DFT results

r2SCAN with spin–orbit coupling gives p-type conduction in tetragonal O3SnSr in I4/mcm, #140 a peak thermoelectric power factor per relaxation time at 300 K of 30 ×10¹⁰ W/(m K² s), a peak thermoelectric power factor per relaxation time at 600 K of 52 ×10¹⁰ W/(m K² s) and a peak thermoelectric power factor per relaxation time at 900 K of 58 ×10¹⁰ W/(m K² s).